TaV3Rh4 (I4/mmm) by HSE06 => electronic density of states near the Fermi level (within about 0.4 eV) 0.786 states/eV per atom, ω_max(Γ) of the simulation cell 265.5 cm^-1, alloy formation enthalpy from the P4/mmm parent compounds VRh and TaRh 6.389 meV atom⁻¹
Zn2TeCl2 (C2/m) by PBEsol+D3(BJ) => electronic density of states near the Fermi level (within about 0.4 eV) 0.127 states/eV per atom
Hg2 Pb1 S6 Sn3 (P-31m) by r²SCAN+rVV10 => electronic density of states near the Fermi level (within about 0.4 eV) 0.254 states/eV per atom
C1 Sc1 Y1 (P2/m) by PBEsol => electronic density of states near the Fermi level (within about 0.4 eV) 0.811 states/eV per atom, ω_max(Γ) of the simulation cell 542.1 cm^-1, alloy formation enthalpy from the R-3m parent compounds Y2C and Sc2C 18.39 meV atom⁻¹
Ga3 Hf2 O3 Zr4 (P1) by HISS => electronic density of states near the Fermi level (within about 0.4 eV) 0.467 states/eV per atom, alloy formation enthalpy from the R3m parent compounds Hf2GaO and Zr2GaO -2.117 meV atom⁻¹
Cs2 H9 Ni3 Rb1 (R-3m) by r²SCAN+rVV10 => electronic density of states near the Fermi level (within about 0.4 eV) 0.244 states/eV per atom
Ti2SSeTe2 (P3m1) by rVV10 => electronic density of states near the Fermi level (within about 0.4 eV) 0.578 states/eV per atom, Hill shear modulus 18.91 GPa, Young's modulus (Voigt–Reuss–Hill average) 48.02 GPa, C11 90.48 GPa, C12 26.52 GPa, C13 15.83 GPa
Al2 In1 Mg1 Sr2 (Cm) by r²SCAN => electronic density of states near the Fermi level (within about 0.4 eV) 0.419 states/eV per atom, ω_max(Γ) of the simulation cell 278.6 cm^-1, alloy formation enthalpy from the Cm parent compounds Sr2MgIn3 and Sr2MgAl3 9.639 meV atom⁻¹
Ag1 Pd1 Pt3 Sr1 (R3m) by PBEsol => electronic density of states near the Fermi level (within about 0.4 eV) 0.577 states/eV per atom, Hill shear modulus 58.86 GPa, Young's modulus (Voigt–Reuss–Hill average) 156.3 GPa, ω_max(Γ) of the simulation cell 247.2 cm^-1, alloy formation enthalpy from the F-43m parent compounds SrPd4Ag and SrPt4Ag -3.840 meV atom⁻¹, Poisson's ratio (Voigt–Reuss–Hill average) 0.328
Cd3 O2 Te4 Zn3 (Cm) by r²SCAN => electronic density of states near the Fermi level (within about 0.4 eV) 0.154 states/eV per atom
Fe1 S4 Ti4 (I4/m) by LDA => electronic density of states near the Fermi level (within about 0.4 eV) 0.586 states/eV per atom, spin polarization near the Fermi level -1.33 %, largest single-site spin moment (m_max) 1.999 μB
SrZn2AlSi (C2) by rev-vdW-DF2 => electronic density of states near the Fermi level (within about 0.4 eV) 0.232 states/eV per atom
Al4 Hf1 V2 (I4/mmm) by LAK => electronic density of states near the Fermi level (within about 0.4 eV) 0.500 states/eV per atom
Ca2 In2 La4 O1 S1 (I4/mmm) by HISS => electronic density of states near the Fermi level (within about 0.4 eV) 0.449 states/eV per atom, ω_max(Γ) of the simulation cell 351.0 cm^-1
Pt2 Ru1 Zr3 (P4/mmm) by r²SCAN => electronic density of states near the Fermi level (within about 0.4 eV) 0.702 states/eV per atom, ω_max(Γ) of the simulation cell 222.4 cm^-1
Al3 La1 (R-3m) by LDA => electronic density of states near the Fermi level (within about 0.4 eV) 0.534 states/eV per atom
Pt1 Si2 (Cmce), lattice parameters set to NiSi2 values by r²SCAN => electronic density of states near the Fermi level (within about 0.4 eV) 0.213 states/eV per atom
Ti2S3Se (P-3m1) by vdW-DF3-opt2 => electronic density of states near the Fermi level (within about 0.4 eV) 0.276 states/eV per atom
Al1 S2 Sn1 (I4/mcm) by revTPSS => electronic density of states near the Fermi level (within about 0.4 eV) 0.303 states/eV per atom
Ge1 La3 Se2 (C2/m) by r²SCAN+SOC => electronic density of states near the Fermi level (within about 0.4 eV) 0.356 states/eV per atom
Ge12 Pb1 Si3 (P3m1) by PBEsol => electronic density of states near the Fermi level (within about 0.4 eV) 0.134 states/eV per atom
As4 Cu1 Si1 Sn1 Zn1 (I-4) by mTASK => electronic density of states near the Fermi level (within about 0.4 eV) 0.331 states/eV per atom
In1 P1 (P6_3/mmc) by LDA => electronic density of states near the Fermi level (within about 0.4 eV) 0.358 states/eV per atom, ω_max(Γ) of the simulation cell 255.2 cm^-1
Lu1 O4 W1 (P2/c) by AM05 => electronic density of states near the Fermi level (within about 0.4 eV) 0.435 states/eV per atom
N1 Ti2 Zr1 (C2/m) by r²SCAN => electronic density of states near the Fermi level (within about 0.4 eV) 0.551 states/eV per atom
Nb5 Zn1 (Cmmm) by OFR2 => electronic density of states near the Fermi level (within about 0.4 eV) 1.001 states/eV per atom
Mg3 Nb2 Pt6 Ta1 (Cmmm) by r²SCAN => electronic density of states near the Fermi level (within about 0.4 eV) 0.384 states/eV per atom, ω_max(Γ) of the simulation cell 323.9 cm^-1, alloy formation enthalpy from the P4/mmm parent compounds MgTaPt2 and MgNbPt2 -1.511 meV atom⁻¹
Mo2 S8 Zr1 (C2/m) by HSE06+D3(BJ) => electronic density of states near the Fermi level (within about 0.4 eV) 0.097 states/eV per atom
Mn3PtAs (P-4m2) by HSE06 => electronic density of states near the Fermi level (within about 0.4 eV) 0.253 states/eV per atom, largest single-site spin moment (m_max) 4.552 μB
Pd1 Pt7 Zr1 (Fmm2) by AM05 => electronic density of states near the Fermi level (within about 0.4 eV) 0.858 states/eV per atom
Au2 Ba1 In1 Zn1 (F222) by HSE06 => electronic density of states near the Fermi level (within about 0.4 eV) 0.458 states/eV per atom
La3Y3Zn3AlSn2 (Imm2) by HSE06 => electronic density of states near the Fermi level (within about 0.4 eV) 0.476 states/eV per atom